Simulation summary

Formula & Space group & Method & Incompressibility [GPa] \\
\hline
antiperovskite AlCe3N & Pm-3m & r²SCAN & 62 \\
CGaNbSc & P63mc & r²SCAN & 140 \\